Simulation summary

LaSrO4 (Cm), +2.25% (100) biaxial strain, out-of-plane dimension fixed
functional: HSE06
electronic density of states near the Fermi level (within about 0.2 eV): 0.425 states/eV per atom

AlPt6Ta (P4/mmm)
functional: PBEsol
electronic density of states near the Fermi level (within about 0.2 eV): 0.203 states/eV per atom
isotropic shear modulus μ (Hill approximation): 111.2 GPa
E_Hill: 293.0 GPa
C11: 382.4 GPa
C12: 212.5 GPa
C13: 210.7 GPa

TiPd2 (I4/mmm)
functional: r2SCAN+D3(BJ)-ATM
electronic density of states near the Fermi level (within about 0.2 eV): 0.646 states/eV per atom
Fermi velocity averaged over the Fermi surface: 3.296 10⁵ m/s

Pt7Ni2 (P-31m), +0.8% biaxial strain in the (11-20) plane
functional: r2SCAN
electronic density of states near the Fermi level (within about 0.2 eV): 0.876 states/eV per atom
spin polarisation near the Fermi level: -26.99 %
largest atomic spin magnetic moment: 1.234 μB
E(ε) − E(0): 2.157 meV per atom
⟨σ_∥⟩ (tension positive): 2.872 GPa

PbSiGe6 (I-4), +3% isotropic strain within the (001) plane
functional: GFN1-xTB (tight binding)
electronic density of states near the Fermi level (within about 0.2 eV): 0.045 states/eV per atom
E(ε) − E(0): 12.51 meV per atom
⟨σ_∥⟩ (tension positive): 2.490 GPa

Ti3ZrN4 (Pmmm)
functional: HISS
electronic density of states near the Fermi level (within about 0.2 eV): 0.302 states/eV per atom

BaYSb (P4/nmm), on the lattice of BaCaSb
functional: WC
remark: doubtful: the average over energy may be far from the value at the Fermi level itself, and can even change the other way
electronic density of states near the Fermi level (within about 0.2 eV): 1.590 states/eV per atom

AuNiZn4 (P4/mmm)
functional: r2SCAN-L
electronic density of states near the Fermi level (within about 0.2 eV): 0.302 states/eV per atom

ZrSc2N3 (I4/mmm)
functional: rVV10
electronic density of states near the Fermi level (within about 0.2 eV): 0.184 states/eV per atom

In2ScLa5N2 (I4/mmm)
functional: r2SCAN
electronic density of states near the Fermi level (within about 0.2 eV): 0.504 states/eV per atom

iridium monoboride (IrB) (P63/mmc)
functional: r2SCAN
electronic density of states near the Fermi level (within about 0.2 eV): 0.141 states/eV per atom

W3GeSi2 (P4/mmm)
functional: LDA
electronic density of states near the Fermi level (within about 0.2 eV): 0.949 states/eV per atom